First-principles data

Within DFT (r2SCAN), TaTiNb5Pd in Immm (-2.4% uniaxial strain along [100]) is found to have a near-Fermi-level density of states (DOS, window half-width ≈ 0.2 eV) of 1.219 states/eV per atom, a strain energy E_s of 3.493 meV/atom and a uniaxial stress σ (positive in tension) of -2.849 GPa.
Ni5Cu3 in #65 was studied in GAM, where its mean atomic volume equals 11.5 Å³ per atom.
Ba3CaTe2Se2 in #6 was studied in PET-MAD-S 1.6 (machine-learned potential), where its relative energy vs. Cmmm ordering equals -37.25 meV/atom.
Sc8Au6InSn in #12 was studied in DFT (r2SCAN), where its near-Fermi-level density of states (DOS, window half-width ≈ 0.4 eV) equals 0.702 states/eV per atom.
Within DFT (PBEsol), Cs2NaTa3O9 in P-3m1 (remark: doubtful: the result may have an error that comes from the set-up or the analysis) is found to have a m_e* of 0.42 m0.
C5H5NO3S in P21/c (at 6 GPa) was studied in rVV10, where its lowest optical-branch frequency at the BZ center (negative for an imaginary mode) equals 38.76 1/cm.
Ni5Sn2 in #123 (cell parameters taken from Pt5Sn2) was studied in WC, where its near-Fermi-level density of states (DOS, window half-width ≈ 0.2 eV) equals 0.668 states/eV per atom.
Within DFT (r2SCAN), CaNi2Sb2 in #12 is found to have a mass density of 6.593 g/cm³, an average nearest-neighbour interatomic distance of 2.632 Å, a lattice parameter along the a axis of 5.991 Å, a b lattice parameter of 6.381 Å, a c lattice constant of 5.943 Å and a lattice angle β of the conventional cell of 117.2 deg.
Ni3AlS4 in #121 was studied in DFT (r2SCAN), where its enthalpy of formation equals -0.64 eV/atom.
Within hybrid DFT (HSE06), VCu3 in #225 is found to have an enthalpy of formation of 0.26 eV/atom.
Within HISS, Ta5VRhNi in #1 is found to have a theoretical energy band gap of 0.00 eV.
CdPb2ZnO4 in #44 (at 5 GPa) was studied in DFT (r2SCAN), where its m_e* equals 0.62 m0.
Cs2SnPbSe6 in #1 ((001) in-plane biaxial strain of -2%) was studied in hybrid DFT (HSE06) (remark: doubtful: it relaxed to a cell whose proportions differ from the given one's by over 8%), where its m_e* equals 0.66 m0.
YZr2Rh4Zn in #166 was studied in PET-MAD-S 1.6 (machine-learned potential), where its enthalpy of formation equals -0.84 eV/atom.
Within rev-vdW-DF2, laurite (ruthenium(IV) sulfide) is found to have a Poisson's ratio from the Hill-averaged bulk and shear moduli of 0.219, a polycrystalline longitudinal elastic wave velocity v_l of 7.501 km s⁻¹, an aggregate shear-wave velocity V_S of 4.502 km s⁻¹ and an elastic-constant Debye temperature T_D of 602.8 K.
Fe3Co3Ni2 in P4mm (on the lattice of Fe3Co3Pt2) was studied in DFT (PBEsol), where its theoretical energy band gap equals 0.00 eV.
LaYbH2O4 in #6 ((100) in-plane biaxial strain of -1.6%) was studied in hybrid DFT (HSE06), where its mean atomic volume equals 11.5 Å³ per atom.
Ba4Hg2AsP3 in P1 (P1 order with 38% unlike pairs) was studied in hybrid DFT (HSE06), where its total energy with respect to the Cm configuration with 44% unlike-atom pairs equals 3.463 meV/atom.
B20 MnSi in P213 (+1.5% uniaxial strain along [001], other dimensions held) was studied in DFT (r2SCAN), where its near-Fermi-level density of states (DOS, window half-width ≈ 0.2 eV) equals 0.268 states/eV per atom, its spin polarization P close to the Fermi level equals -42.27 % and its maximum spin magnetic moment on a single atom equals 2.297 μB. As measured, unstrained MnSi (B20, P213) has an ordered moment of 0.4 μB (for Mn, approximate, low-temperature helical phase).
Within DFT (PBEsol), Ga2AsP in #26 is found to have a m_e* of 0.15 m0.
rhombohedral perovskite lanthanum aluminum oxide (+1.2% shear deformation between [1-100] and [11-20]) was studied in MGGAC (remark: doubtful), where its directionally averaged hole effective mass (harmonic mean) equals 1.544 m0.
Ga4Al3SbAs6 in #160 was studied in GFN1-xTB (tight binding), where its mean atomic volume equals 23.6 Å³ per atom.
Within rSCAN, B2 VRu in #221 is found to have a near-Fermi-level density of states (DOS, window half-width ≈ 0.2 eV) of 1.579 states/eV per atom and a Fermi-surface average of v_F of 3.085 10⁵ m/s.
Within DFT (PBEsol), Na2AuGaF6 in #12 ((100) in-plane biaxial strain of -0.5%) is found to have a mean atomic volume of 14.5 Å³ per atom.